Calculated properties

Task: estimate the optB88-vdW result for wurtzite GaP in P6₃mc (+1.5% biaxial strain in the (10-10) plane).
Answer: total energy per atom referenced to zero strain 4.691 meV atom⁻¹ and ⟨σ∥⟩ (tension positive) 2.483 GPa

Task: estimate the r2SCAN result for monoclinic BaBiO₃ in C2/m (-2% biaxial strain in the (001) plane).
Answer: total energy per atom referenced to zero strain 7.498 meV atom⁻¹ and ⟨σ∥⟩ (tension positive) -3.696 GPa

Task: estimate the LDA result for Ca₂Hf₃O₈ in C2/m (+0.75% shear strain between [100] and [010]).
Answer: total energy per atom referenced to zero strain 0.082 meV atom⁻¹ and τ 0.253 GPa

Q: What does LDA give for ScAlN₂ in R3m (+2% biaxial strain in the (0001) plane)?
A: The total energy per atom referenced to zero strain is 9.353 meV atom⁻¹ and the ⟨σ∥⟩ (tension positive) is 6.446 GPa.

Task: estimate the r2SCAN result for Sn5SSe3Te in R3m (+1.5% uniaxial strain along [0001]).
Answer: total energy per atom referenced to zero strain 0.334 meV atom⁻¹ and uniaxial tensile stress (negative in compression) 0.271 GPa

Q: What does PBEsol give for AlBN2 in P-4m2 (-1% biaxial strain in the (001) plane)?
A: The total energy per atom referenced to zero strain is 2.750 meV atom⁻¹ and the ⟨σ∥⟩ (tension positive) is -5.344 GPa.

Q: What does PET-OMAD-S (machine-learned potential) give for InAl4Sb5 in I-4m2 (-2.4% biaxial strain in the (001) plane)?
A: The total energy per atom referenced to zero strain is 7.966 meV atom⁻¹ and the ⟨σ∥⟩ (tension positive) is -1.785 GPa.

Task: estimate the PBEsol result for HgTl₂PbCl₄ in C2/m (-1% biaxial strain in the (100) plane).
Answer: total energy per atom referenced to zero strain 0.481 meV atom⁻¹ and ⟨σ∥⟩ (tension positive) -0.261 GPa

Task: estimate the r²SCAN+SOC result for CsAuF6 in R-3m (-0.5% biaxial strain in the (0001) plane).
Answer: total energy per atom referenced to zero strain 0.127 meV atom⁻¹ and ⟨σ∥⟩ (tension positive) -0.220 GPa

Q: What does r²SCAN+D3(BJ) give for SO₃ in P2₁/c (+3% biaxial strain in the (010) plane)?
A: The total energy per atom referenced to zero strain is 1.761 meV atom⁻¹ and the ⟨σ∥⟩ (tension positive) is 0.666 GPa.

Q: What does r2SCAN give for Al₂PSb in P4̄m2 (+2% biaxial strain in the (110) plane)?
A: The total energy per atom referenced to zero strain is 6.529 meV atom⁻¹ and the ⟨σ∥⟩ (tension positive) is 2.078 GPa.

Task: estimate the PET-MAD-S 1.6 (machine-learned potential) result for AlB2-type TiB2 in P6/mmm (+1.2% biaxial strain in the (10-10) plane).
Answer: total energy per atom referenced to zero strain 3.764 meV atom⁻¹ and ⟨σ∥⟩ (tension positive) 5.855 GPa

Task: estimate the r2SCAN result for GaAlSSe₂ in Cc (-4.5% biaxial strain in the (001) plane).
Answer: total energy per atom referenced to zero strain 31.24 meV atom⁻¹ and ⟨σ∥⟩ (tension positive) -5.219 GPa

Q: What does PBEsol give for Ca₂HgF₆ in Immm (+2.4% biaxial strain in the (001) plane)?
A: The total energy per atom referenced to zero strain is 5.897 meV atom⁻¹ and the ⟨σ∥⟩ (tension positive) is 2.800 GPa.

Task: estimate the LDA result for Li₂NaTaS₄ in P4̄2m (+4.5% biaxial strain in the (001) plane).
Answer: total energy per atom referenced to zero strain 10.35 meV atom⁻¹ and ⟨σ∥⟩ (tension positive) 1.143 GPa

Task: estimate the r2SCAN result for BeCdSeTe in Pmm2 (+1.5% uniaxial strain along [001], other dimensions held).
Answer: total energy per atom referenced to zero strain 1.356 meV atom⁻¹ and uniaxial tensile stress (negative in compression) 1.278 GPa